Q: What does r²SCAN+rVV10, from the optical spectrum give for Hf$_{2}$NBr$_{2}$ (P$\bar{3}$m1)?
A: The intraband plasma energy ħω_p is 4.12 eV.

Q: What does r²SCAN, from the optical spectrum give for jacutingaite (HgPt$_{2}$Se$_{3}$)?
A: The intraband plasma energy ħω_p is 1.73 eV.

Task: estimate the r²SCAN, from the optical spectrum result for MgPd$_{2}$Sn (I4/mmm).
Answer: intraband plasma energy ħω_p 6.69 eV

Q: What does r²SCAN+rVV10, from the optical spectrum give for Ba2Zn3I (R-3m)?
A: The intraband plasma energy ħω_p is 3.98 eV.